transition-state theory on HSE06-D3(BJ)//r2SCAN+rVV10 predicts that the etch step (*NH)3SiF + HF(g) + HF(g) → (*NH)2SiF2 + *NH2 + HF(g) (HF breaking the Si-N back bond, with a second HF as the proton's relay; NH in place of three of the site's O neighbours) on α-cristobalite SiO2(101) with 4.9 single Si-OH groups per nm² (cell area 1.63 nm²) (remark: r2SCAN+rVV10 missed its lab check on barriers; a higher saddle may lie on the way; the products lie above the transition state; the saddle covers only a later part of the step) has a common logarithm of the elementary-step rate constant in s⁻¹ at 25 °C, referenced to the adsorbed state of 4.0, a common logarithm of the elementary-step rate constant in s⁻¹ at 250 °C, referenced to the adsorbed state of 7.6 and a common logarithm of the elementary-step rate constant in s⁻¹ at 600 °C, referenced to the adsorbed state of 9.6.